## Ho2Rb3I9 in P6_3/m
r2SCAN+rVV10 results
formation energy: -1.62 eV per atom